First-principles data

According to r2SCAN with the RPA's correction, a neutral V_C center in ZrHf₂C₃ (space group P3̄m1, #164) has a RPA-corrected E_f(V_C) of 1.30 eV.
At the r2SCAN with the RPA's correction level, a neutral V_C center in CoScC₂ (space group P4/nmm, #129) shows a RPA-corrected E_f(V_C) of 0.56 eV.